First-principles data

PtCu3 [Pm-3m], +2% biaxial strain in the (110) plane | EAM (force field) | V/N: 12.1 Å^3/atom
Fe9Co2Pt [P4/mmm] | DFT (r2SCAN) | longitudinal sound speed in the polycrystalline material: 5.860 km s⁻¹ | aggregate shear-wave velocity VS: 3.209 km s⁻¹ | ΘD (elastic): 465.2 K
MgAl2GeO6 [R3] | r2SCANh | theoretical band gap: 6.33 eV
Pt2Tl3 [P-3m1] | DFT (r2SCAN) | V/N: 22.3 Å^3/atom